We ran DD-RSH-CAM on SrGeF6 (Fm-3m) and found that its computed electronic band gap is 14.21 eV.
We ran HSE03 on beta-WB (+2.4% biaxial strain parallel to (001), zero out-of-plane strain) and found that its computed electronic band gap is 0.00 eV. Experiment gives unstrained WB (β, orthorhombic Bf CrB-type, Cmcm) a band gap of 0 eV (metallic, no gap).
We ran DSH on Li6UO6 (R-3m) (+3% biaxial strain parallel to (0001), zero out-of-plane strain) and found that its computed electronic band gap is 6.48 eV.
When Pb2MgSTeSe (Cm) is calculated with r2SCANh, the computed electronic band gap is 1.17 eV.
When Sc5PSe4 (I4/m) (uniaxial strain ε = +1.6% along [100]) is calculated with DFT (LDA), the computed electronic band gap is 0.00 eV.
We ran HSEsol on Y2Zr2O7 (Fd-3m) (+3.6% uniaxial strain along [001], other dimensions held) and found that its computed electronic band gap is 4.37 eV.
When CsRb3Pd2H8 (P-4) (at a pressure of 2 GPa) is calculated with DFT-HSE06, the computed electronic band gap is 4.31 eV.
When Sr2SbTaO6 (R-3) (at 6 GPa) is calculated with HSE06@PBE, the computed electronic band gap is 2.39 eV.
When Hf2N2BrI (Pmm2) is calculated with HSE06+D3(BJ), the computed electronic band gap is 2.73 eV.
We ran HISS on HfIrNi (Cmcm) and found that its computed electronic band gap is 0.00 eV.
We ran DFT-HSE06 on WC-type NbN (P-6m2) (at a pressure of 1.5 GPa) and found that its computed electronic band gap is 0.00 eV. In the lab, NbN (phase not stated) at ambient pressure shows a band gap of 0 eV (a metal, no gap).
We ran AM05 on Cs3MoO3F3 (R3) and found that its computed electronic band gap is 4.07 eV.
When Sn4PbGe3Se2Te6 (Pm) is calculated with DFT-HSE06, the computed electronic band gap is 0.45 eV.
We ran BLYP on LaOs2Hg2C (P4/mmm) (on the lattice of LaOs2Zn2C) and found that its computed electronic band gap is 0.00 eV.
We ran DFT-PBEsol on Ca6AlSnO2 (Fm-3m) (+3% biaxial strain parallel to (001), zero out-of-plane strain) and found that its computed electronic band gap is 0.00 eV.
When Pb2ZrTiN4 (P4mm) (constrained to the Ba2ZrTiN4 lattice) is calculated with DFT-HSE06, the computed electronic band gap is 1.04 eV.